DFT results

compound; space group; system; method; surface energy [J/m²]
YPt2Zn3; P6/mmm; (20-21) slab; r²SCAN; 1.45
PbSbO2I; I4mm; (001) surface; r2SCAN+rVV10; 0.38
NdNi4Ga6; P-6m2; (21-31) slab, without spin polarization; r²SCAN; 1.44
Pu2Sn; P63/mmc; (21-30) slab; r²SCAN; 1.00
Y15RuAu16; Fm-3m; (331) slab; r²SCAN; 1.02
Ce2NiGa10; I4/mmm; (107) slab; r²SCAN; 0.92
NaCu3O2; Ibam; (010) slab; r²SCAN; 0.44
Ba24NiSn7O40; I-4; (100) surface; r²SCAN; 0.73